DFT results

compound & symmetry & system & functional & theoretical VBM–CBM gap [eV] \\
\hline
ordered Ge0.625Si0.375 & P3m1 & +1.2% uniaxial strain along [1-100] & r2SCAN meta-GGA & 0.41 \\